First-principles data

According to r2SCAN+rVV10//rev-vdW-DF2, the reaction C2H6* → 2 CH3* on Si-terminated ZrSi2(021) (axes c < a < b) (remark: the same calculation in rev-vdW-DF2 missed its lab check) has an intrinsic activation energy of the surface step, from the adsorbed reactant of 2.07 eV and an apparent activation barrier, referenced to the gas-phase reactant of 1.86 eV.

At the ωB97M-V//ωB97X-D3(BJ) level, gaseous IrS2 (name: iridium disulfide) (remark: not checked against measurements; unsure, as CCSD(T) disagrees; spin-contaminated; a ground state's spin is unsure) shows an adiabatic ionization energy (AIE) including structural rearrangement of the cation of 8.52 eV.

At the ωB97M-V/SMD//B3LYP-D4 with 12 explicit outer waters level, the aqueous half-reaction [Cu(C5H5N)(H2O)4]²⁺ + e⁻ ⇌ [Cu(C5H5N)(H2O)2]⁺ + 2 H2O (ligand, in any protonation state: pyridine) (remark: the method's mean absolute error on like measurements is 0.19 V) shows a standard reduction potential on the SHE scale of 0.15 V.

According to r2SCAN+rVV10, SiH4 on the clean rutile GeO2(110) surface (coverage 0.93 per nm², reacted: split into SiH3 (on O) and H (on Ge), 1 Si-H bond opened) (remark: not checked against measurements; depends on the slab's thickness; other products may be lower) has a reactive adsorption energy relative to the gas-phase molecule (negative = exothermic) of -1.92 eV.